Q: What does r2SCAN+SOC give for LaScAl₂ in Fm3̄m, No. 225?
A: The electronic DOS in a window of about ±0.4 eV centered on the Fermi energy is 0.442 states/eV per atom.

Task: estimate the r2SCAN result for a (100)-oriented surface of V₃PtN in C2/m, No. 12 (slab thickness = 17.6 Å).
Answer: E_vac − E_F 4.9 eV